Crystal & Space group & Case & Method & Remark & Result \\
\hline
monoclinic Sr$_2$Bi$_2$ZnTi$_3$O$_{12}$ & Pc & - & r2SCAN & - & net magnetic moment μ 0.00 μB per atom \\
hexagonal Sr$_3$Mg$_6$Si$_5$ (11$\bar{2}$1) & P6$_3$/m & - & r2SCAN & may be polar & surface formation energy 0.87 J/m² \\
tetragonal Nd$_2$SnS$_4$ & I$\bar{4}$2d & - & r2SCAN & 4f moments left out & net magnetic moment μ 0.00 μB per atom \\
Ti6ReN4 & I4/mmm & - & r2SCAN & - & electrical resistivity of a square nanowire 8 nm wide at 300 K (r2SCAN) 34.6 μΩ cm \\
cubic Fe$_3$Zn & Fm$\bar{3}$m & double counting: fixed, bands: r2scan, kelvin: 600 & r2SCAN+DMFT at 600 K with a fixed double counting, paramagnetic, with an assumed rate for phonons & - & DMFT resistivity at 600 K 179 μΩ cm; paramagnetic DMFT Seebeck coefficient at 600 K 10 μV K⁻¹ \\
hexagonal La$_6$YCd & P$\bar{6}$ & - & r2SCAN & - & density 6.20 g/cm^3; ΔE vs. competing phases 57 meV/atom; crystal binding energy relative to isolated atoms 3.66 eV/atom; DOS at the Fermi level 1.19 per eV per atom \\
rhombohedral Sn$_3$As$_4$ & R$\bar{3}$m & - & PBEsol & - & net magnetic moment μ 0.00 μB per atom \\
triclinic K$_7$NaNb$_8$O$_{16}$F$_{16}$ & P1 & - & r2SCANh, of the electrons alone, at long wavelengths & - & optical birefringence 0.211; index of refraction 1.728 \\